Simulation summary

Task: estimate the rev-vdW-DF2 result for SiH2OH adsorbed on Mo(110) (remark: some starts fell apart, so it may be short-lived).
Answer: minimum adsorbate–surface Si–Mo distance 2.51 Å, minimum adsorbate–surface H–Mo distance 1.82 Å, r(O–H) within the adsorbate 0.97 Å, r(O–Si) within the adsorbate 1.65 Å and length of the longest Si-H bond within the adsorbed species 1.77 Å